Simulation summary

Q: What does r2SCAN+rVV10 give for an antiparallel MgCl₂/SnS₂ heterobilayer with AbC BaC stacking (MgCl₂ on top) (sites lettered from the bottom, anions in capitals, strained to a common lattice) (remark: not checked against measurements)?
A: The energy referenced to the AbC AcB stacking order is 0.20 meV per unit cell, the d_int (distance between the layers' facing atomic planes) is 3.146 Å, the potential step ΔV (upper minus lower vacuum) is 93.9 mV, the frequency of the shearing vibration between rigid layers is 18.6 cm-1, the out-of-plane rigid-layer mode frequency is 37.1 cm-1 and the electron transfer from the bottom layer to the top layer is -2.46 ×10¹² cm⁻².

Task: estimate the r2SCAN+rVV10 result for a short-circuited metal-insulator-metal stack (metal: W(110), insulator: wurtzite Al₀.₆₇Sc₀.₃₃N(0001)) (8 cation planes thick, ordered alloy with zigzag chains of the rarer cation, bcc W strained to fit the film, abrupt single-domain model, polarized from bottom to top, with one N moved from the film's outermost layer into the electrode at the top interface, one per 83 Å², neutral cell, planes counted from the interface that the polarization points away from) (remark: not checked against measurements).
Answer: plane-resolved DOS at E = EF in cation plane no. 1 0.050 per eV per cation, plane-resolved DOS at E = EF in cation plane no. 2 0.0051 per eV per cation, plane-resolved DOS at E = EF in cation plane no. 3 0.00073 per eV per cation, plane-resolved DOS at E = EF in cation plane no. 4 0.00012 per eV per cation, plane-resolved DOS at E = EF in cation plane no. 5 0.00039 per eV per cation and plane-resolved DOS at E = EF in cation plane no. 6 0.0015 per eV per cation

Q: What does r2SCAN+rVV10 give for one adsorbed Ag atom on an W(100) substrate (remark: this method missed its lab check on barriers; the slab's magnetism may be an artefact)?
A: The minimum activation energy for surface diffusion by hopping is 0.453 eV and the activation energy for surface diffusion by hopping, second-lowest-barrier direction is 0.477 eV.

Task: estimate the r2SCAN on HSE06 geometries result for Al-site Mg paired with Al-site Zr in wurtzite aluminium nitride (P6₃mc) (charge +1, spin 1/2, about Cs symmetry, nucleus: Mg with 4 N at 1.99 to 2.18 Å, part of the defect, 2.18 Å from the atom with the most spin).
Answer: magnesium-25 quadrupole coupling constant eQV_zz/h 17.0 MHz and spin density integrated over the atom's Voronoi cell 0.024 electrons

Q: What does r2SCAN on HSE06 geometries give for Si-site Hf paired with Si-site P in beta-trisilicon tetranitride (charge 0, spin 1/2, about C1 symmetry, nucleus: N with 1 P at 1.57 Å, 1 Si at 1.72 Å and 1 Hf at 2.04 Å, 2.04 Å from the atom with the most spin) (remark: this charge is never the stable one)?
A: The quadrupolar coupling constant CQ for nitrogen-14 is 2.48 MHz and the spin density integrated over the atom's Voronoi cell is 0.054 electrons.

Q: What does ωB97X-D3(BJ) give for the transition state of the gas-phase protolysis RuF5 + HCl → RuClF4 + HF (quartet path)?
A: The r(H–F) for the bond being formed is 1.32 Å and the H–F Mayer bond order (forming bond) is 0.28.

Task: estimate the r2SCAN+rVV10 result for WCl₅ on fluorinated rutile SnO₂(110) (4.7 terminal F and 4.7 bridging F per nm²) (coverage 0.78 per nm², intact) (remark: not checked against measurements; a self-trapped state could be lower; the gap nearly closes, so it's sensitive to the cell and method; depends on the slab's thickness).
Answer: adsorption energy E_ads (negative = exothermic) -1.39 eV

Q: What does DFT (r2SCAN) give for Cᵢ migration in rhodium monosilicide (RhSi) (Pnma) (at the highest saddle for diffusion in three dimensions, C next to 2 Si and 2 Rh)?
A: The vibrational quantum of C for the lower of two modes orthogonal to the reaction coordinate (rigid host) is 58 meV and the higher vibrational energy ħω of C perpendicular to the migration path (host atoms fixed) is 114 meV.